1. Mn2FePt9 in P-3m1: MS-B86bl (remark: doubtful: it includes the strain energy of another functional's geometry) energy of formation -0.41 eV/atom
2. triclinic C8H24Cl2AgN4O8 in No. 2: TM (remark: doubtful: it includes the strain energy of another functional's geometry) energy of formation -0.19 eV/atom
3. plattnerite (PbO2): RPA@r2SCAN energy of formation -0.94 eV/atom; vs expt.: formation enthalpy = -277.4 kJ/mol (tetragonal, 298 K)
4. Zr2AlC MAX phase in P63/mmc: SevenNet-0 (machine-learned potential) energy of formation -0.68 eV/atom
5. cubic ordered Cd0.5Hg0.5Se in No. 227: r2SCAN meta-GGA energy of formation -0.37 eV/atom
6. trigonal AuAgCl6 in No. 149: r2SCAN meta-GGA energy of formation -0.32 eV/atom
7. tetragonal LiAgAl2Se4 in No. 82: r2SCAN meta-GGA energy of formation -1.01 eV/atom
8. tetragonal SrAg2Te2 in No. 139: r2SCAN-L energy of formation -0.76 eV/atom
9. monoclinic Sc3VN4 in No. 13: optPBE-vdW (remark: doubtful: it includes the strain energy of another functional's geometry) energy of formation -1.83 eV/atom
10. hexagonal V6NiBi2 in No. 189: GGA-PBEsol energy of formation 0.24 eV/atom
11. CaCd5Se6 in C2/m: PET-OMat-S (machine-learned potential) energy of formation -0.73 eV/atom
12. tetragonal LaAuSe in No. 129: GGA-PBEsol energy of formation -1.09 eV/atom
13. Ti4Ni2Si3Ge in Amm2: RPA@r2SCAN energy of formation -0.64 eV/atom
14. Rh4Fe in R-3m: GGA-PBEsol energy of formation 0.01 eV/atom
15. Ir2RhCo4Ni in P4/mmm: rVV10 (remark: doubtful) energy of formation 0.07 eV/atom
16. trigonal AgCuIn2Bi4 in No. 156: GGA-PBEsol energy of formation 0.08 eV/atom
17. trigonal LiGaSTe in No. 156: r2SCAN+rVV10 (remark: doubtful: it includes the strain energy of another functional's geometry) energy of formation -0.46 eV/atom
18. tetragonal Rb2SrCdBi2 in No. 115: r2SCAN meta-GGA energy of formation -0.68 eV/atom
19. tetragonal CaAgAs2 in No. 129: r2SCAN meta-GGA (remark: doubtful: it relaxed to a cell whose proportions differ from the given one's by over 8%) energy of formation -0.55 eV/atom
20. trigonal InAl5NSb5 in No. 156: TPSS (remark: doubtful: it includes the strain energy of another functional's geometry) energy of formation 0.02 eV/atom
21. trigonal SrMnSeO6 in No. 149: TM energy of formation -1.76 eV/atom
22. monoclinic MnFe3PtNi3 in No. 8: HSE06 hybrid DFT (remark: not the ground state; doubtful: it includes the strain energy of another functional's geometry) energy of formation -0.10 eV/atom
23. Sc2Te3 in Fddd: HSE06 hybrid DFT energy of formation -1.46 eV/atom
24. CoCu15 in P-6m2: HSE06 hybrid DFT energy of formation 0.03 eV/atom
25. tetragonal VAu5Ag2 in No. 139: r2SCAN+rVV10 energy of formation -0.06 eV/atom
26. Ta2Nb3Te4 in Cm: r2SCAN meta-GGA (remark: doubtful: it relaxed to a cell whose proportions differ from the given one's by over 8%) energy of formation -0.36 eV/atom
27. Sr2Zn3GaSn4 in P-4m2: GGA-PBEsol energy of formation -0.37 eV/atom
28. Na2SeCl2Br4 in I4/m: MACE-MPA-0+D3(BJ) (machine-learned potential) energy of formation -1.09 eV/atom
29. LaMnTiSn2 in I-4m2: DFT-LDA (remark: doubtful) energy of formation -0.31 eV/atom
30. rhombohedral Ba2SrIn3Si3H3 in No. 146: r2SCAN meta-GGA energy of formation -0.45 eV/atom
31. Cs2CuNiCl6 in P-3m1: TM (remark: doubtful: it includes the strain energy of another functional's geometry) energy of formation -1.34 eV/atom
32. orthorhombic LuCrB4 in No. 65: PET-OMat-S (machine-learned potential) energy of formation -0.69 eV/atom